Calculated properties

Hg4SSe2Te (Amm2) by Stillinger-Weber (force field) => G<sub>VRH</sub> 18.04 GPa, E<sub>VRH</sub> 48.50 GPa, polycrystalline Poisson's ratio ν (Hill average) 0.344, v<sub>L</sub> (polycrystal) 3.059 km/s, polycrystalline transverse sound velocity 1.490 km/s, Debye temperature derived from elastic moduli 162.9 K
Si<sub>3</sub>C<sub>5</sub> (No. 215) by GFN1-xTB (tight binding) => G<sub>VRH</sub> 172.0 GPa, E<sub>VRH</sub> 420.4 GPa, C<sub>11</sub> 415.9 GPa, C<sub>12</sub> 170.3 GPa, C<sub>44</sub> 215.5 GPa, polycrystalline Poisson's ratio ν (Hill average) 0.222
InAuSb<sub>2</sub> (No. 115) by MACE-MPA-0 (machine-learned potential) => G<sub>VRH</sub> 7.40 GPa, E<sub>VRH</sub> 21.00 GPa, C<sub>11</sub> 64.17 GPa, C<sub>12</sub> 26.01 GPa, C<sub>13</sub> 39.55 GPa, C<sub>33</sub> 47.87 GPa
ordered ZrCoP<sub>0.5</sub>Sb<sub>0.5</sub> (No. 160) by PET-OMat-S (machine-learned potential) => G<sub>VRH</sub> 80.79 GPa, E<sub>VRH</sub> 204.4 GPa, C<sub>11</sub> 249.4 GPa, C<sub>12</sub> 91.29 GPa, C<sub>13</sub> 94.40 GPa, C<sub>33</sub> 246.5 GPa
CuCd<sub>3</sub>Zn<sub>2</sub>O<sub>6</sub> (No. 156) by MACE-MPA-0 (machine-learned potential) => G<sub>VRH</sub> 20.68 GPa, E<sub>VRH</sub> 58.14 GPa, C<sub>11</sub> 133.7 GPa, C<sub>12</sub> 86.04 GPa, C<sub>13</sub> 82.16 GPa, C<sub>33</sub> 160.9 GPa
ordered SnGe<sub>2</sub>Ta<sub>0.5</sub>Nb<sub>1.5</sub>Sb (No. 107) by SevenNet-l3i5 (machine-learned potential) => G<sub>VRH</sub> 60.29 GPa, E<sub>VRH</sub> 157.0 GPa, C<sub>11</sub> 256.2 GPa, C<sub>12</sub> 73.82 GPa, C<sub>13</sub> 70.62 GPa, C<sub>33</sub> 248.1 GPa
CdSnO2 (I4mm) by DFT-LDA => G<sub>VRH</sub> 22.87 GPa, E<sub>VRH</sub> 63.27 GPa, C<sub>11</sub> 106.5 GPa, C<sub>12</sub> 102.4 GPa, C<sub>13</sub> 54.17 GPa
YScIr<sub>4</sub> (No. 216) by PET-OMat-S (machine-learned potential) => G<sub>VRH</sub> 87.95 GPa, E<sub>VRH</sub> 230.5 GPa, C<sub>11</sub> 289.9 GPa, C<sub>12</sub> 158.8 GPa, C<sub>44</sub> 107.0 GPa
CaPbTi<sub>2</sub>O<sub>6</sub> (No. 25) by GGA-PBE => G<sub>VRH</sub> 39.55 GPa, E<sub>VRH</sub> 100.2 GPa, polycrystalline Poisson's ratio ν (Hill average) 0.267, v<sub>L</sub> (polycrystal) 4.817 km/s, polycrystalline transverse sound velocity 2.715 km/s
RuFe (Pm-3m) by r²SCAN (remark: doubtful) => G<sub>VRH</sub> 103.7 GPa, E<sub>VRH</sub> 270.1 GPa, C<sub>11</sub> 328.3 GPa, C<sub>12</sub> 178.3 GPa, C<sub>44</sub> 128.7 GPa, polycrystalline Poisson's ratio ν (Hill average) 0.303
ordered Ga<sub>0.5</sub>Al<sub>0.5</sub>As<sub>0.5</sub>Sb<sub>0.5</sub> (No. 156) by PET-MAD-S 1.6 (machine-learned potential) => G<sub>VRH</sub> 32.47 GPa, E<sub>VRH</sub> 81.68 GPa, C<sub>11</sub> 99.46 GPa, C<sub>12</sub> 36.16 GPa, C<sub>13</sub> 27.17 GPa, C<sub>33</sub> 127.1 GPa
Pb<sub>2</sub>SnSeTe<sub>2</sub> (No. 164) by GGA-PBE => G<sub>VRH</sub> 25.98 GPa, E<sub>VRH</sub> 64.53 GPa, C<sub>11</sub> 74.68 GPa, C<sub>12</sub> 19.57 GPa, C<sub>13</sub> 31.06 GPa